Calculated properties

| Compound | System | Method | Remark | Result |
|---|---|---|---|---|
| underdense amorphous InGaZnO₄ of density 5.24 g/cm³ | Zn atom (bonded to 4 O; 2.94 Å from the defect) at interstitial H (charge -1; as H on metal; nearest metals Ga at 1.6 Å, In at 2.7 Å, Ga at 2.7 Å, Ga at 2.9 Å and Zn at 2.9 Å) | LAK on r²SCAN geometries | such values missed their lab check; a learned potential made the glass; usually not the lowest form at this charge | ⁶⁷Zn quadrupole coupling constant (C_Q) 33.2 MHz |
| SiOCH model surface of methylated a-SiO₂ (2.8 Si-CH₃/nm², 1.4 OH/nm²) | reaction O-H* + RuCpEt(CO)2 → O-Ru(C5H5)(CO)2* + C2H6 (RuCpEt(CO)2 = dicarbonyl(cyclopentadienyl)(ethyl)ruthenium) at a full inhibitor layer of acetic acid (bound by AcOH + OH* → C2H3O2* + H2O; 0.7 per nm²), cell footprint 1.45 nm² | r²SCAN+rVV10 | not checked against measurements; one patch of a glass that a learned potential made; the slab may have a lower form | energy of the transition state with respect to the separated reactants 1.73 eV; activation barrier from the adsorbed state 2.33 eV; E_TS(inhibited) − E_TS(uninhibited), each at its best site 0.90 eV; ΔE_r for forming the adsorbed products from the non-interacting reactants -0.11 eV; reaction energy including product desorption, relative to the separated reactants 0.15 eV |